Computed values

According to SCAN, tetragonal Cu2AgInTiSe4 (P-42m) has a formation enthalpy of -0.51 eV/atom.